{"compound": "In5PSb4", "space_group": "Cmmm", "method": "MS-PBEl", "remark": "doubtful: it includes the strain energy of another functional's geometry", "ΔH_f [eV atom⁻¹]": 0.1}
{"compound": "As2O3", "space_group": "R3m", "observed": "As2O3 (phase not stated): formation enthalpy = -656.8 kJ/mol", "method": "r2SCAN+D3(BJ)", "ΔH_f [eV atom⁻¹]": -1.2}
{"compound": "scheelite-type BaWO4", "space_group": "I41/a", "system": "starting from the I41/a structure", "observed": "formation enthalpy = -1634 kJ/mol (tetragonal)", "method": "DFT (LDA)", "remark": "doubtful: it includes the strain energy of another functional's geometry", "ΔH_f [eV atom⁻¹]": -3.0}
{"compound": "ordered Zr0.5Ti0.5Co", "space_group": "Fm-3m", "method": "N12", "ΔH_f [eV atom⁻¹]": -0.3}
{"compound": "C7H6N4O", "space_group": "P-1", "method": "r2SCAN+D3(BJ)", "ΔH_f [eV atom⁻¹]": 0.1}
{"compound": "Cd2SnSe3", "space_group": "P-3m1", "method": "revTPSS", "remark": "doubtful: it includes the strain energy of another functional's geometry", "ΔH_f [eV atom⁻¹]": -0.5}
{"compound": "NiCoSn8", "space_group": "C222", "method": "DFT (r2SCAN)", "ΔH_f [eV atom⁻¹]": 0.0}
{"compound": "Sn4SSe2Te", "space_group": "R3m", "method": "DFT (PBEsol)", "ΔH_f [eV atom⁻¹]": -0.4}
{"compound": "NaAlSnPbO6", "space_group": "R3", "method": "DFT (LDA)", "ΔH_f [eV atom⁻¹]": -2.1}
{"compound": "Sc4GeAsTe2", "space_group": "P2/m", "method": "OFR2", "ΔH_f [eV atom⁻¹]": -1.3}
{"compound": "Ti2V2C3N", "space_group": "R-3m", "method": "DFT (r2SCAN)", "ΔH_f [eV atom⁻¹]": -1.1}
{"compound": "CoIrSi", "space_group": "P63/mmc", "method": "SevenNet-l3i5 (machine-learned potential)", "ΔH_f [eV atom⁻¹]": -0.4}
{"compound": "Mg2Pt4B", "space_group": "Cmmm", "method": "DFT (PBEsol)", "ΔH_f [eV atom⁻¹]": -0.6}
{"compound": "Hf4ZrC4", "space_group": "I4/m", "method": "N12", "ΔH_f [eV atom⁻¹]": -0.9}
{"compound": "Sn2VMo2Se10", "space_group": "P-3m1", "method": "r2SCAN+rVV10", "remark": "doubtful: it includes the strain energy of another functional's geometry", "ΔH_f [eV atom⁻¹]": -0.4}
{"compound": "PbAl2SnO6", "space_group": "P4/mmm", "method": "SevenNet-l3i5 (machine-learned potential)", "ΔH_f [eV atom⁻¹]": -1.8}
{"compound": "Lu2SbO2", "space_group": "I4/mmm", "method": "SevenNet-0 (machine-learned potential)", "ΔH_f [eV atom⁻¹]": -2.8}
{"compound": "FeSnNi6", "space_group": "P4/mmm", "method": "DFT (r2SCAN)", "ΔH_f [eV atom⁻¹]": -0.1}
{"compound": "MgPd5Cu2", "space_group": "I4/mmm", "method": "DFT (PBEsol)", "ΔH_f [eV atom⁻¹]": -0.3}
{"compound": "Ti4B3C", "space_group": "Pm-3m", "method": "DFT (r2SCAN)", "ΔH_f [eV atom⁻¹]": -0.5}
{"compound": "Ru7Rh2Ni", "space_group": "P3m1", "method": "DFT (LDA)", "remark": "doubtful: it includes the strain energy of another functional's geometry", "ΔH_f [eV atom⁻¹]": 0.0}
{"compound": "Sn4Pb", "space_group": "P-3m1", "method": "hybrid DFT (HSE06)", "remark": "doubtful: it includes the strain energy of another functional's geometry", "ΔH_f [eV atom⁻¹]": 0.2}
{"compound": "Mo2Sn3S6Se4", "space_group": "P3m1", "method": "r2SCAN+rVV10", "ΔH_f [eV atom⁻¹]": -0.5}
{"compound": "PbGe4S3Te2", "space_group": "I4mm", "method": "DFT (PBEsol)", "ΔH_f [eV atom⁻¹]": -0.2}
{"compound": "CaPdSn2", "space_group": "Cmcm", "method": "PET-OMat-S (machine-learned potential)", "ΔH_f [eV atom⁻¹]": -0.6}
{"compound": "AgCu3S2", "space_group": "R-3m", "method": "PET-OMAD-S (machine-learned potential)", "ΔH_f [eV atom⁻¹]": 0.0}
{"compound": "Co4NiAg3", "space_group": "R-3m", "method": "PET-OMat-S (machine-learned potential)", "ΔH_f [eV atom⁻¹]": 0.4}
{"compound": "CdGa2S2Se2", "space_group": "P1", "method": "hybrid DFT (HSE06)", "ΔH_f [eV atom⁻¹]": -0.8}
{"compound": "Sn3Pb3STe5", "space_group": "Cm", "method": "DFT (PBEsol)", "ΔH_f [eV atom⁻¹]": -0.3}
{"compound": "LaRuPtSi2", "space_group": "P4/nmm", "method": "r2SCAN+rVV10", "ΔH_f [eV atom⁻¹]": -1.1}
{"compound": "Sc2Ni4AlSi3", "space_group": "P-4m2", "method": "BEEF-vdW", "ΔH_f [eV atom⁻¹]": -0.7}
{"compound": "CrPt2Al4", "space_group": "R-3m", "method": "hybrid DFT (HSE06)", "ΔH_f [eV atom⁻¹]": -1.0}